{"formula": "(111) L12 Ag3In surface", "case": "sites: 2", "xc": "the study of adsorption in the RPA (on RPBE's orbitals and r²SCAN's structures)", "RPA adsorption energy of CO [eV]": 0.19, "RPA energy of atop CO relative to its most stable non-atop site [eV]": -0.37}